DFT (r2SCAN) predicts that Al4Sc4O11 (P1) has a net spin moment of 0.00 Bohr magnetons per atom. HSE06+D3 predicts that GaBe2AgTe4 (I-42m) has a net spin moment of 0.00 Bohr magnetons per atom. r²SCAN+rVV10 gives RbAsF6 (R-3) a net spin moment of 0.00 Bohr magnetons per atom. r²SCAN+rVV10 gives AlLu3O6 (P21/m) a net spin moment of 0.00 Bohr magnetons per atom.